tetragonal Lu₂Zr₂Ag in I4/mmm, no. 139 by SevenNet-0 (machine-learned potential) (remark: doubtful: it relaxed to a cell whose proportions differ from the given one's by over 8%) → volume 24.8 Å^3/atom
trigonal Zr₃WIn₂C₂ in P3m1, no. 156 by PET-MAD-S 1.6 (machine-learned potential) → C44 81.13 GPa, Poisson's ratio (Hill) 0.229, longitudinal wave speed c_L in a polycrystal 5.120 km s⁻¹, shear sound speed (polycrystalline) 3.036 km s⁻¹, θ_D^el 387.1 K
trigonal Hf₂TiTe₆ in P3̄m1, no. 164, ε_biax = -1% in the (0001) plane by r2SCAN+D3(BJ) → a 3.870 Å, unit cell dimension c 20.13 Å, theoretical density 7.444 g/cm³, mean NN distance 2.834 Å, d_min(Te–first shell) 2.781 Å, largest Te–ligand distance in the first coordination shell 2.861 Å
tetragonal B₂PSb in P4̄m2, no. 115, in the B₂PAs lattice by MACE-MPA-0 (machine-learned potential) → lowest q = 0 optical phonon frequency ν_opt (minus sign if imaginary) 131.7 cm⁻¹
tetragonal EuZn in P4/mmm, no. 123 by LDA → N(E) within ~0.4 eV of E_F 2.713 states/eV per atom, maximum site-projected spin moment 6.710 μB
orthorhombic Ni₄MnCu₃ in Fmm2, no. 42 by AM05 (remark: doubtful: it includes the strain energy of another functional's geometry) → enthalpy of mixing ΔH_mix from the Pmmn end members NiCu and NiMn 18.24 meV/atom
orthorhombic BaCu₄P₂ in Cmmm, no. 65 by MACE-MPA-0 (machine-learned potential) → formation enthalpy -0.42 eV atom⁻¹
tetragonal ordered Ba₀.₅Sr₀.₅La₂CdO₅ in I422, no. 97 by PBEsol → calculated band gap 2.87 eV
orthorhombic BiSbOSe₂ in Cmc2₁, no. 36 by PBEsol → volume 23.0 Å^3/atom
monoclinic BaPbCdO₂Cl₂ in Cm, no. 8, in the SrPbCdO₂Cl₂ lattice by PBEsol → ε_s 12.7
rhombohedral ordered In₀.₈Al₀.₂Sb in R3m, no. 160 by HSE06 → calculated band gap 0.58 eV
rhombohedral MgIn₂HfO₆ in R3, no. 146, -1.5% uniaxial deformation along [112̄0] by SCAN → calculated band gap 3.22 eV